First-principles data

W2AuAl5 (space group P4/mmm), Li(Au) center, 1 in 4 by PET-MAD-S 1.6 (machine-learned potential) -> energy of substitution -0.65 eV
HfZr2CN2 (space group P3m1), H substituting for N (next to 3 Hf and 3 Zr), 1 in 8 by r2SCAN meta-GGA (remark: doubtful) -> energy of substitution 3.28 eV
CsRbO6Cl2 (space group R3m), I(Cl) center (site 2 of 2), 1 in 6 by GGA-PBE (remark: doubtful) -> energy of substitution -1.00 eV
Hf2ZrSe4Te2 (space group P3m1), P(Se) center (site 4 of 4), 1 in 16 by rev-vdW-DF2 -> energy of substitution 1.61 eV
monoclinic HfO2 (space group P21/c), F(O) center (4-fold site), 1 in 16 by r2SCAN meta-GGA (remark: doubtful) -> energy of substitution 2.37 eV
Sn5Ge11 (space group Pmm2), Sb(Sn) center (site 1 of 3), 1 in 10 by r2SCAN meta-GGA (remark: doubtful) -> energy of substitution 0.51 eV
D019 Ti3Al, Ge(Al) center, 1 in 6 by r2SCAN meta-GGA -> energy of substitution -0.58 eV
MgZnO2 (space group P3m1), Cu substituting for Zn, 1 in 9 by GGA-PBE -> energy of substitution 2.59 eV
rock salt SrS (space group Fm-3m), N(S) center, 1 in 27 by r2SCAN meta-GGA (remark: doubtful) -> energy of substitution 5.43 eV
B11 ZrAg, Au(Ag) center, 1 in 16 by r2SCAN meta-GGA -> energy of substitution -1.00 eV
Mg7ZnO8 (space group P2/m), As substituting for O (site 4 of 4), 1 in 16 by PBE+D3(BJ) (remark: doubtful: it includes the strain energy of another functional's geometry) -> energy of substitution 10.22 eV
TaNbSe2Te2 (space group P-6m2), Al substituting for Nb, 1 in 4 by PBE+D3(BJ) -> energy of substitution 2.14 eV